DFT (PBEsol) predicts that RbKAs2F12 [P-1] (-0.8% isotropic strain within the (001) plane) has a maximum first-shell bond length around arsenic of 1.754 Å and a strain along the (001) plane normal of 0.317 %.